Crystal; Space group; System; Functional; Remark; Q at fixed vacancy concentration [eV]
TaN; #187; Pd diffusing by the vacancy mechanism, on the N sublattice, in a pair with one N vacancy; r2SCAN meta-GGA; this method missed its lab check; 3.13
Ni2Si; #62; Re diffusing by the vacancy mechanism, replacing nickel, paired with a nickel vacancy, b the shortest and c the longest axis; optB86b-vdW on r2SCAN geometries; the same calculation in r2SCAN missed its lab check; 1.63
Ti5Si3; #193; Mg diffusing by the vacancy mechanism, on the Ti sublattice, in a pair with one Ti vacancy; optB86b-vdW on r2SCAN geometries; "the same calculation in r2SCAN missed its lab check; a structure wasn't relaxed in its final electronic state"; 2.60
Mo3Si; #223; Zn diffusing by the vacancy mechanism, on the Mo sublattice, in a pair with one Mo vacancy; r2SCAN meta-GGA; "this method missed its lab check; an upper bound"; 1.87
HfN; Fm-3m; Mg migration by the vacancy mechanism, on Hf's site, paired with a vacancy of Hf; r2SCAN meta-GGA; this method missed its lab check; 4.42
IrO2; #136; In diffusing by the vacancy mechanism, on the Ir sublattice, in a pair with one Ir vacancy; optB86b-vdW on r2SCAN geometries; the same calculation in r2SCAN missed its lab check; 4.45
RuSi; Pm-3m; Pt migration by the vacancy mechanism, on Ru's site, paired with a vacancy of Ru; optB86b-vdW on r2SCAN geometries; "the same calculation in r2SCAN missed its lab check; may not be converged with the cell's size; an upper bound"; 3.43
PtAl2; #225; Na diffusing by the vacancy mechanism, on the Al sublattice, in a pair with one Al vacancy; r2SCAN meta-GGA; this method missed its lab check; 0.67
Pd2Si; #189; Mo diffusing by the vacancy mechanism, on the Pd sublattice, in a pair with one Pd vacancy; PBEsol on r2SCAN geometries; the same calculation in r2SCAN missed its lab check; 1.40
IrSi; #62; Bi diffusing by the vacancy mechanism, replacing silicon, paired with a silicon vacancy, b the shortest and c the longest axis; r2SCAN meta-GGA; "this method missed its lab check; an upper bound"; 0.86
TiTaN2; I41/amd; Pd migration by the vacancy mechanism, an ordered alloy, on N's site, paired with a vacancy of N; PBEsol on r2SCAN geometries; the same calculation in r2SCAN missed its lab check; 2.34
CoSi2; Fm-3m; Ir migration by the vacancy mechanism, starting from Ir on Si's site and a vacancy of Si, whose lowest pair has Ir moved to Co's site; r2SCAN meta-GGA; "this method missed its lab check; an upper bound; a lower path may be missing"; 1.86
V2AlC; P63/mmc; Pd migration by the vacancy mechanism, on Al's site, paired with a vacancy of Al; r2SCAN meta-GGA; this method missed its lab check; 1.02
VN; #187; In diffusing by the vacancy mechanism, In substituting for N together with an N vacancy as the initial state, whose lowest-energy solute-vacancy complex places In on an V site; PBEsol on r2SCAN geometries; "the same calculation in r2SCAN missed its lab check; a structure wasn't relaxed in its final electronic state; an upper bound"; 2.44
OsAl; #221; In diffusing by the vacancy mechanism, on the Al sublattice, in a pair with one Al vacancy; PBEsol on r2SCAN geometries; "the same calculation in r2SCAN missed its lab check; an upper bound"; 3.61
WC; #187; Fe diffusing by the vacancy mechanism, on the W sublattice, in a pair with one W vacancy; optB86b-vdW on r2SCAN geometries; the same calculation in r2SCAN missed its lab check; 3.50